Simulation summary

1. 4H-SiC [P63mc], +0.75% biaxial strain in the (0001) plane: MEAM (force field) lowest zone-centre optic mode frequency (negative when imaginary) 147.1 1/cm
2. intermetallic Sc4CdPb [P-6m2, hexagonal]: SevenNet-0 (machine-learned potential) lowest zone-centre optic mode frequency (negative when imaginary) 26.41 1/cm
3. magnesium zinc tungsten oxide MgZnW2O8 [P2, monoclinic], (001) plane strained biaxially by +3%: GGA-PBE lowest zone-centre optic mode frequency (negative when imaginary) 70.64 1/cm, mean clamped-ion dielectric constant 4.651, directionally averaged long-wavelength refractive index 2.157
4. ordered Si0.5Ge0.5 [Imm2, orthorhombic], (100) plane strained biaxially by -2.25%: Tersoff (force field) lowest zone-centre optic mode frequency (negative when imaginary) 151.4 1/cm
5. ScNbO4 (scandium orthoniobate) [P-4m2, tetragonal], pressure: 3 GPa: GGA-PBEsol lowest zone-centre optic mode frequency (negative when imaginary) -134.7 1/cm, mean clamped-ion dielectric constant 6.875
6. GaYN2 [R3m]: GGA-PBE lowest zone-centre optic mode frequency (negative when imaginary) 105.0 1/cm
7. Sn2GeSe6, 2D sheet, isotropic in-plane strain of +6%: LDA lowest zone-centre optic mode frequency (negative when imaginary) 55.78 1/cm
8. cubic dirubidium sulfide: GGA-PBEsol lowest zone-centre optic mode frequency (negative when imaginary) 82.24 1/cm, mean clamped-ion dielectric constant 3.267, directionally averaged long-wavelength refractive index 1.807, optical birefringence (extraordinary minus ordinary) 0.000
9. HfZrGe2O8 [I-4, tetragonal]: GGA-PBEsol lowest zone-centre optic mode frequency (negative when imaginary) 148.0 1/cm
10. hcp zinc metal [P63/mmc, hexagonal]: GGA-PBEsol lowest zone-centre optic mode frequency (negative when imaginary) 77.32 1/cm
11. B2NP [P-6m2, hexagonal]: LDA lowest zone-centre optic mode frequency (negative when imaginary) -210.7 1/cm
12. ordered Hf0.5Zr0.5C [R-3m, rhombohedral], under biaxial strain of +2% in the (0001) plane, other dimensions fixed: PET-MAD-S 1.6 (machine-learned potential) lowest zone-centre optic mode frequency (negative when imaginary) 129.0 1/cm
13. Al3PAs2 [P3m1], on the lattice of Ga3PAs2: GGA-PBEsol lowest zone-centre optic mode frequency (negative when imaginary) 63.83 1/cm
14. strontium hafnium ruthenium oxide Sr2HfRuO6 [C2/m, monoclinic]: MACE-MPA-0 (machine-learned potential) lowest zone-centre optic mode frequency (negative when imaginary) 55.53 1/cm
15. ordered Ge0.625Si0.375 [P3m1, trigonal], uniaxial strain ∥ [11-20]: -0.8%: CHGNet 0.3.0 (machine-learned potential) lowest zone-centre optic mode frequency (negative when imaginary) 23.78 1/cm
16. Pt2NBr [P-4m2, tetragonal]: PET-OMAD-S (machine-learned potential) lowest zone-centre optic mode frequency (negative when imaginary) 98.72 1/cm
17. epsilon-indium(II) selenide [P-6m2, hexagonal], (0001) plane strained biaxially by +3%: PET-OMAD-S+D3(BJ) (machine-learned potential) lowest zone-centre optic mode frequency (negative when imaginary) 24.43 1/cm
18. RbTe2O6 [Fd-3m], on the lattice of CsTe2O6: GGA-PBE lowest zone-centre optic mode frequency (negative when imaginary) 35.00 1/cm
19. HgZn3S2Te2 [P3m1, trigonal]: PET-MAD-S 1.6 (machine-learned potential) lowest zone-centre optic mode frequency (negative when imaginary) 18.51 1/cm
20. TaSe2, sheet: GGA-PBEsol lowest zone-centre optic mode frequency (negative when imaginary) 152.2 1/cm
21. cadmium zinc telluride Cd2ZnTe3 [Imm2, orthorhombic], uniaxial strain ∥ [001]: +1.5%: GGA-PBE lowest zone-centre optic mode frequency (negative when imaginary) 37.45 1/cm
22. chalcopyrite silver gallium disulfide: GGA-PBE lowest zone-centre optic mode frequency (negative when imaginary) 35.12 1/cm
23. titanium tin sulfide TiSnS4, 2D sheet, isotropic in-plane strain of -1.5%: MACE-MPA-0 (machine-learned potential) lowest zone-centre optic mode frequency (negative when imaginary) -105.4 1/cm
24. Pt2Mo-type VNi2 [Immm, orthorhombic], uniaxial strain ∥ [100]: +1%: r²SCAN lowest zone-centre optic mode frequency (negative when imaginary) 191.4 1/cm
25. intermetallic CoPt2Ni3 [Cm, monoclinic]: EAM (force field) lowest zone-centre optic mode frequency (negative when imaginary) 78.50 1/cm
26. intermetallic Li2AuGa [F-43m, cubic], pressure: 10 GPa: PET-OMAD-S (machine-learned potential) lowest zone-centre optic mode frequency (negative when imaginary) 175.5 1/cm
27. ordered In0.5Ga0.5N [P-4m2, tetragonal], uniaxial strain ∥ [001]: +3%: GGA-PBEsol lowest zone-centre optic mode frequency (negative when imaginary) 141.1 1/cm
28. magnesium hafnium zirconium oxide Mg4HfZrO8 [C2/m, monoclinic]: MACE-MPA-0 (machine-learned potential) lowest zone-centre optic mode frequency (negative when imaginary) 77.64 1/cm
29. barium lead zirconium oxide BaPbZr2O6 [P4mm, tetragonal]: GGA-PBEsol lowest zone-centre optic mode frequency (negative when imaginary) -83.77 1/cm
30. ScMg2Se3F [P-6m2, hexagonal], (0001) plane strained biaxially by -1.5%: GGA-PBEsol lowest zone-centre optic mode frequency (negative when imaginary) 90.29 1/cm, mean clamped-ion dielectric constant 7.940, directionally averaged long-wavelength refractive index 2.818
31. Ag3Cu2PdSn2 [R3m]: MACE-MPA-0 (machine-learned potential) lowest zone-centre optic mode frequency (negative when imaginary) 27.52 1/cm
32. Bi4PO4Br [C2/m]: MACE-MPA-0 (machine-learned potential) lowest zone-centre optic mode frequency (negative when imaginary) -57.17 1/cm